Computed values

Crystal & Space group & System & Method & Remark & Result \\
\hline
4H-SiC & P63mc & F on C's site, 4H polytype, hexagonal (h) C site, charge +3, no free-carrier scattering, 1e20 defects/cm³ & HSE06 (partly with r²SCAN force constants) + T-matrix and Boltzmann transport & the same calculation in r2SCAN missed its lab check on dopants that give free carriers; the defect's scattering is probably a little low; rough, as a distortion around the defect is nearly unstable & mean phonon scattering rate at 2 THz due solely to defect-induced IFC changes 0.72 ns⁻¹; mean phonon scattering rate at 3 THz due solely to defect-induced IFC changes 7.6 ns⁻¹; mean phonon scattering rate at 4 THz due solely to defect-induced IFC changes 240 ns⁻¹; mean phonon scattering rate at 6 THz due solely to defect-induced IFC changes 100 ns⁻¹; mean phonon scattering rate at 8 THz due solely to defect-induced IFC changes 61 ns⁻¹; mean phonon scattering rate at 12 THz due solely to defect-induced IFC changes 72 ns⁻¹ \\
the (323) twin boundary in C11b WSi2 & - & - & PBEsol + Landauer transport & the same calculation in r2SCAN missed its lab check on pure metals' clean boundaries; sensitive to the cell, as the crystal has few channels & Sharvin-corrected specific resistance 14.1 fΩ m²; mean reflection coefficient for electrons 68.0 %; conductance per area from the Landauer formula 0.04825 ×10¹⁵ S/m² \\
unimolecular decomposition of CF3Br(g) to CF3(g) and Br(g) & - & - & B2GP-PLYP-D3(BJ)//ωB97X-D3(BJ) & not checked against measurements & BDE(0 K) 2.85 eV \\
amorphous InGaZnO_x (In/Ga/Zn molar ratio 2/3/1) & - & In atom (bonded to 5 O; to 6 O without the defect; 2.30 Å from the defect) at an O vacancy (charge +2; the missing O was bonded to 1 In and 2 Ga; nearest metals Ga at 2.2 Å, In at 2.3 Å, Ga at 2.4 Å, Ga at 3.4 Å and Zn at 3.5 Å) & DFT-r2SCAN & not checked against measurements; a learned potential made the glass; without the cell's charged background, about 0.2 eV higher per unit of positive charge; with the core hole its sign may differ & initial-state ΔBE(In 1s) vs. the In mean in the defect-free film 0.61 eV; ΔEB(In 1s, initial state) with respect to the same site in the defect-free cell 0.58 eV \\
sapphire (aluminium oxide) & - & As-on-Al substitution, charge +2, no free-carrier scattering, 1e20 defects/cm³, averaged over directions & PBEsol (partly with r²SCAN force constants) + T-matrix and Boltzmann transport & the same calculation in r2SCAN missed its lab check on dopants that give free carriers & κ_lat at 300 K with the defects modeled as pure mass disorder 31.3 W/m·K \\
polar orthorhombic hafnium dioxide & #29 & Si-on-Hf substitution, charge -1, spin 1/2, about C1 symmetry, nucleus: Hf with 7 O at 2.10 to 2.25 Å, 3.28 Å from the atom with the most spin & DD-PBE0 on HSE06 geometries & the electron may be partly the host's own; the isotropic part lacks core polarization & ¹⁷⁷Hf Fermi contact hyperfine interaction 11.0 MHz; ¹⁷⁷Hf dipolar HFC A_dip (A∥ = A_iso + 2A_dip) 0.81 MHz \\
clean AlN(10-10) & - & C atom (in C3H9Si; bonded to 3 H and Si; one of 2 alike) of the adsorbed product of the step SiMe3(NMe2) → SiMe3* + NMe2*, coverage 1.08 per nm² & HSE06 ΔSCF on r²SCAN+rVV10 geometries & not checked against measurements; the product may have lower forms & ΔBE(C 1s) vs. C bonded to 3 H and 1 Si in Me3SiNMe2(g) -1.04 eV \\
wurtzite gallium(III) nitride & #186 & H in an interstitial position, in its lowest form at each charge & DD-r²SCAN & not checked against measurements & lowest principal value of the force dipole tensor at defect charge q = -1, Fermi level at the top of the valence band (positive when it dilates the crystal) 2.9 eV; elastic dipole tensor, middle principal component, q = -1, EF at VBM, positive if the defect expands the lattice 2.9 eV; highest principal component of the elastic dipole tensor, P_max (charge state -1, Fermi level at the valence band maximum, positive for expansion of the host) 9.5 eV \\
Al self-diffusion along the coincidence interface of Al(111) with N-terminated TiN(111) & - & matched at 13:12 surface cells, rotated by 16.1°, TiN strained by -1.7% and -1.7% & DFT-PBEsol & the same calculation in r2SCAN missed its lab check; an idealized interface; may depend on the cell's width; the clean interface may be only metastable & aluminum self-interstitial migration barrier, [-101] direction 0.14 eV; aluminum self-interstitial migration barrier, [1-21] direction 0.14 eV \\
a shorted capacitor of polar (Pca21) Hf0.5Zr0.5O2 (001) between O-ended IrO2(100) electrodes & - & 8 cation planes thick, ordered alloy, rutile IrO2 strained to fit the film, abrupt single-domain model, polarization counted from cubic fluorite, polarized from bottom to top, with one O vacancy in the outermost layer at the top interface, one per 79 Å², neutral cell, planes counted from the interface that the polarization points away from & r²SCAN+rVV10 & not checked against measurements; the film became distorted at an interface & mean Bader charge per cation in cation plane 7 2.66 e; mean Bader charge per cation in cation plane 8 2.61 e \\
transition state 2 of the aqueous-phase Ga(OH)2(H2O)-NHGa(OH)2(H2O) + HF reaction (Ga–N scission, cluster model of GaN) & - & 3 further explicit waters, etchant at 1 mol/L, a path on which the metal first binds the new group; at this point: Ga-N breaks & ωB97M-V/SMD//B3LYP-D4 & - & WBI of the Ga–N bond to the leaving group 0.10; intrinsic atomic orbital (IAO) charge on the Ga center 1.37 e; IAO charge on the leaving N -0.98 e \\
the reaction Al(C2H5)2F* → Al(C2H5)2* + F* on Al/Ir-terminated IrAl(110) & - & - & rev-vdW-DF2 & this method missed its lab check & energy barrier for the surface reaction from the adsorbed initial state 1.09 eV; Ea,app (from the gas-phase reactant) -1.17 eV \\
BO adsorbed on Al/Co-terminated CoAl(110) & - & - & RPBE//rev-vdW-DF2 & the same calculation in rev-vdW-DF2 missed its lab check & formation energy relative to BH3(g), H2O(g) and H2(g) -1.94 eV \\
dissociation of adsorbed CF3CCHC(CF3)O into CF3CCHC(CF2)O* and F* on Al-terminated θ-CuAl2(001) & - & - & harmonic transition-state theory on optB88-vdW//rev-vdW-DF2 & the same calculation in rev-vdW-DF2 missed its lab check on barriers & lg(k_rev/s⁻¹) at 300 °C, site-normalised, unit coverages -8.7 \\
amorphous InGaZnO_x (In/Ga/Zn molar ratio 1/3/2) & - & O atom (bonded to 1 In and 2 Ga at 1.82 to 2.14 Å) (the lower in coupling of 2 such), defect-free, quenched sample 4 & LAK on r²SCAN geometries & such values missed their lab check; a learned potential made the glass; the sign means little, as η is near 1 & ¹⁷O quadrupole coupling C_Q (eQV_zz/h) -3.71 MHz \\
the gas-phase dissociative ionization e⁻ + BH3(NMe3) → BH3 + NMe3⁺ + 2 e⁻ & - & - & B2GP-PLYP-D3(BJ)//ωB97X-D3(BJ) & not checked against measurements & thermochemical threshold at 0 K 9.18 eV \\
3C-SiC (space group F-43m) doped with 1.8×10²¹ cm⁻³ Sb occupying 3.7% of the C sites & - & periodic array of neutral dopants, at the undoped r2SCAN lattice, no spin-orbit coupling & LAK on r²SCAN geometries & not checked against measurements; the valence band edge is ill-defined & computed in-gap impurity band centroid above the valence band edge 0.42 eV; computed in-gap impurity band minimum (energy above the VBM) 0.02 eV; computed in-gap impurity band maximum above the valence band edge 0.78 eV; electron occupancy of the impurity band in the bandgap 100 %; projection of the in-gap impurity band onto the Sb atom 33 %; fraction of the in-gap impurity band localized on the nearest neighbors of Sb 14 % \\
amorphous InGaZnO4 & - & Ga atom (bonded to 4 O; 3.84 Å from the defect) at interstitial H (charge -1; as H on metal; nearest metals Zn at 1.7 Å, In at 1.9 Å, Zn at 2.7 Å, In at 2.9 Å and Ga at 3.3 Å) & DFT-r2SCAN & not checked against measurements; a learned potential made the glass; usually not the lowest form at this charge; includes a lasting rearrangement of the glass; without the cell's charged background, about 0.2 eV higher per unit of positive charge; with the core hole its sign may differ & initial-state ΔBE(Ga 1s) vs. the Ga mean in the defect-free film -0.29 eV; ΔEB(Ga 1s, initial state) with respect to the same site in the defect-free cell -0.23 eV \\
two-atom system of uncharged O and Fe in free space & - & lowest electronic state found, relative to the separate atoms & scalar-relativistic MP2 & not checked against measurements & E_int at R = 0.125 Å 10138.6 eV; E_int at R = 0.15 Å 7350.6 eV; E_int at R = 0.2 Å 4178.7 eV; E_int at R = 0.25 Å 2579.0 eV; E_int at R = 0.3 Å 1706.7 eV; E_int at R = 0.35 Å 1189.8 eV \\
L12 Pt3In & Pm-3m & - & RPBE + Boltzmann transport with electron-phonon scattering & the same calculation in r2SCAN missed its lab check & phonon contribution to the electrical resistivity at 295 K 24.5 uOhm cm; carrier mean free path of the electrons at 295 K, as the ρλ product over the electron-phonon resistivity 4.06 nm \\
the gas-phase dissociative electron attachment e⁻ + AcOnBu → CH3CH2CH2CH2O + CH3CO⁻ & - & parent molecule: butyl acetate & PBE0-D3(BJ)//ωB97X-D3(BJ) & not checked against measurements & thermochemical threshold at 0 K 3.83 eV \\
gaseous SiCpCl⁺ & - & doublet, cation of: chloro(cyclopentadienyl)silicon & ωB97X-D3(BJ) & - & shortest distance from the central silicon atom to a ligand carbon atom 2.061 Å; maximum Si–C distance (central atom to ligand) 2.247 Å; interatomic distance d(Si-Cl) 2.043 Å; Cl–Si–Cg angle (Cg = Cp ring centroid) 140 ° \\
amorphous InGaZnO_x (In/Ga/Zn molar ratio 1/1/4) & - & Zn atom (neighbours O at 2.02, 2.02, 2.03, 2.14 and 2.33 Å; nearest metal Zn at 2.83 Å), defect-free, quenched sample 1 & LAK ΔSCF on r²SCAN geometries & not checked against measurements; a learned potential made the glass & Zn 2p XPS binding energy shift vs. the mean over Zn atoms in the defect-free film 0.09 eV \\
clean TiN(100) & - & reaction MoF6 → MoF6* (between the inhibitors) at a full inhibitor layer of aniline (bound by aniline → C6H6N* + ½ H2; 4.5 per nm²), less one molecule per cell,, 1.78 nm² cell, gas at 10 Pa & transition-state theory on r²SCAN+rVV10 & not checked against measurements; from a constrained structure, not a true saddle; the adsorbed precursor is ionized, so this holds only at about one per cell; the top may be a constrained point on the way into the layer; with estimated vibrations & log10 of the site-normalised net rate (s⁻¹) at 250 °C, parallel reactions not considered 4.2; log10 of the site-normalised net rate (s⁻¹) at 400 °C, parallel reactions not considered 4.1; log10 of the site-normalised net rate (s⁻¹) at 550 °C, parallel reactions not considered 4.1 \\